[RPBE on r2SCAN+rVV10 geometries] single Hf atom on freestanding monolayer h-BN with one B vacancy (remark: not checked against measurements; leaving the opening costs more): barrier to pass through the sheet from where it lands = 2.06 eV
[rev-vdW-DF2 on r2SCAN+rVV10 geometries] isolated Ru atom on free-standing monolayer 1H-MoS2 with one ring bounded by three vacant S columns (remark: not checked against measurements; assumes that the spin changes freely; leaving the opening costs more): barrier to pass through the sheet from where it lands = 0.93 eV
[rev-vdW-DF2 on r2SCAN+rVV10 geometries] single Sr atom on freestanding pristine graphene (remark: not checked against measurements; assumes that the spin changes freely): barrier to pass through the sheet from where it lands = 12.53 eV
[r2SCAN+rVV10] isolated Ti atom on free-standing monolayer 1H-MoS2 with one ring bounded by three vacant S columns (remark: not checked against measurements; assumes that the spin changes freely; leaving the opening costs more): barrier to pass through the sheet from where it lands = 1.83 eV
[r2SCAN+rVV10] one Sb atom on suspended monolayer 1H-MoS2 where the two S atoms of one column are both exchanged for O (remark: not checked against measurements; the saddle is unconfirmed; assumes that the spin changes freely): barrier to pass through the sheet from where it lands = 6.10 eV
[RPBE on r2SCAN+rVV10 geometries] In single atom + V_Se(top) in free-standing InSe monolayer (remark: not checked against measurements): barrier to pass through the sheet from where it lands (from above) = 1.83 eV, barrier to pass through the sheet from where it lands (from below) = 1.96 eV
[RPBE on r2SCAN+rVV10 geometries] 1T-TiS2 monolayer, free-standing, with adjacent upper-face and lower-face S vacancies at minimum separation and one Fe atom (remark: not checked against measurements; the empty opening is metastable; a trap on the path costs more to leave): barrier to pass through the sheet from where it lands = 1.23 eV
[RPBE on r2SCAN+rVV10 geometries] one Ag atom on free-standing monolayer 1H-MoS2 with Nb in place of one Mo (remark: not checked against measurements): barrier to pass through the sheet from where it lands = 7.44 eV
[r2SCAN+rVV10] one Rh atom on free-standing pristine monolayer h-BN, at 4% biaxial tension (remark: not checked against measurements): barrier to pass through the sheet from where it lands = 4.81 eV
[RPBE on r2SCAN+rVV10 geometries] one Ga atom on free-standing pristine monolayer InSe (remark: not checked against measurements; may not be converged): barrier to pass through the sheet from where it lands = 1.48 eV
[HSE06+rVV10 on r2SCAN+rVV10 geometries] free-standing h-BN monolayer with one B vacancy and one Al adatom, at 2% biaxial tensile strain (remark: not checked against measurements; the saddle is unconfirmed; leaving the opening costs more): barrier to pass through the sheet from where it lands = 0.00 eV
[RPBE on r2SCAN+rVV10 geometries] one Ir atom on free-standing graphene with a single C vacancy (remark: not checked against measurements; leaving the opening costs more): barrier to pass through the sheet from where it lands = 3.64 eV
[r2SCAN+rVV10] one tin atom on a free-standing graphene sheet with a double-vacancy defect (remark: not checked against measurements; a trap on the path costs more to leave; the highest hop lies on one face, not in the crossing; leaving the opening costs more): barrier to pass through the sheet from where it lands = 0.39 eV
[rev-vdW-DF2 on r2SCAN+rVV10 geometries] one Ti atom on a free-standing 1H-MoSe2 monolayer with an Se tetravacancy, two adjacent sites vacant in both the top and bottom faces (remark: not checked against measurements; leaving the opening costs more): barrier to pass through the sheet from where it lands = 0.88 eV, barrier to pass through the sheet from its deepest site = 0.81 eV
[rev-vdW-DF2 on r2SCAN+rVV10 geometries] single V adatom on suspended graphene containing a divacancy with its 4 edge atoms alternately replaced by N and O (remark: not checked against measurements; leaving the opening costs more): barrier to pass through the sheet from where it lands = 0.11 eV
[RPBE on r2SCAN+rVV10 geometries] individual Ir atom on a free-standing 1H-WS2 membrane with a single-atom W vacancy (remark: not checked against measurements; a lower path may be missing; leaving the opening costs more): barrier to pass through the sheet from where it lands = 0.26 eV
[r2SCAN+rVV10] one Zr atom on free-standing monolayer 1H-MoS2 with Nb in place of one Mo (remark: not checked against measurements; assumes that the spin changes freely): barrier to pass through the sheet from where it lands = 3.43 eV
[HSE06+rVV10 on r2SCAN+rVV10 geometries] one Ni atom on free-standing pristine monolayer 1H-MoS2 (remark: not checked against measurements): barrier to pass through the sheet from where it lands = 3.45 eV
[HSE06+rVV10 on r2SCAN+rVV10 geometries] one K atom on a free-standing pristine MoS2 monolayer with the trigonal prismatic 1H structure (remark: not checked against measurements): barrier to pass through the sheet from where it lands = 10.33 eV
[rev-vdW-DF2 on r2SCAN+rVV10 geometries] one Ti atom on free-standing monolayer 1H-WSe2 with a vacancy of one W and three of its Se neighbours (cut from the upper face) (remark: not checked against measurements; assumes that the spin changes freely; leaving the opening costs more): barrier to pass through the sheet from where it lands (from above) = 0.12 eV, barrier to pass through the sheet from where it lands (from below) = 0.00 eV
[HSE06+rVV10 on r2SCAN+rVV10 geometries] single In atom on free-standing ML 1H-MoS2 with an in-plane S divacancy, both vacancies in the top face at adjacent sites (remark: not checked against measurements): barrier to pass through the sheet from where it lands (from above) = 4.71 eV, barrier to pass through the sheet from where it lands (from below) = 4.26 eV
[rev-vdW-DF2 on r2SCAN+rVV10 geometries] one Li atom on free-standing monolayer 1T-ZrS2 with two S vacancies, one in each face and as close as they can be (remark: not checked against measurements; the empty opening is metastable; assumes that the spin changes freely): barrier to pass through the sheet from where it lands = 1.64 eV
[HSE06+rVV10 on r2SCAN+rVV10 geometries] Hf single atom on pristine InSe monolayer, free-standing (remark: not checked against measurements; the atom pulls one of the sheet's from its place): barrier to pass through the sheet from where it lands = 1.08 eV
[HSE06+rVV10 on r2SCAN+rVV10 geometries] Sn single atom on pristine GaSe monolayer, free-standing (remark: not checked against measurements; may not be converged; assumes that the spin changes freely): barrier to pass through the sheet from where it lands = 1.05 eV
[RPBE on r2SCAN+rVV10 geometries] isolated V atom on a suspended pristine 1T-SnS2 monolayer (remark: not checked against measurements; assumes that the spin changes freely): barrier to pass through the sheet from where it lands = 2.06 eV, barrier to pass through the sheet from its deepest site = 3.95 eV
[r2SCAN+rVV10] single Cr atom on free-standing graphene with a single C vacancy (biaxial tension, 4%) (remark: not checked against measurements; leaving the opening costs more): barrier to pass through the sheet from where it lands = 1.74 eV
[HSE06+rVV10 on r2SCAN+rVV10 geometries] K single atom + V_Se(top) in free-standing 1H-MoSe2 monolayer (remark: not checked against measurements): barrier to pass through the sheet from where it lands (from above) = 7.51 eV, barrier to pass through the sheet from where it lands (from below) = 7.06 eV
[HSE06+rVV10 on r2SCAN+rVV10 geometries] one Li atom on free-standing monolayer 1H-WSe2 with one W vacancy (remark: not checked against measurements; a trap on the path costs more to leave; from below, a trap on the path costs more to leave; leaving the opening costs more; this method shows no barrier at that structure): barrier to pass through the sheet from where it lands (from above) = -0.03 eV, barrier to pass through the sheet from where it lands (from below) = -0.03 eV
[r2SCAN+rVV10] isolated Pt atom on a suspended pristine 1T-SnS2 monolayer (remark: not checked against measurements): barrier to pass through the sheet from where it lands = 2.28 eV
[RPBE on r2SCAN+rVV10 geometries] one Pt atom on a free-standing pristine MoS2 monolayer with the trigonal prismatic 1H structure (remark: not checked against measurements): barrier to pass through the sheet from where it lands = 5.10 eV
[rev-vdW-DF2 on r2SCAN+rVV10 geometries] one W atom on free-standing monolayer 1T-PtSe2 with one Se vacancy in the upper face (remark: not checked against measurements; may not be converged; a trap on the path costs more to leave; from below, a trap on the path costs more to leave; assumes that the spin changes freely): barrier to pass through the sheet from where it lands (from above) = 2.43 eV, barrier to pass through the sheet from where it lands (from below) = 0.00 eV
[HSE06+rVV10 on r2SCAN+rVV10 geometries] lone nickel atom on a free-standing one-layer 1T-PtS2 membrane with one missing S atom in the top face (remark: not checked against measurements; assumes that the spin changes freely): barrier to pass through the sheet from where it lands (from above) = 2.40 eV, barrier to pass through the sheet from where it lands (from below) = 1.60 eV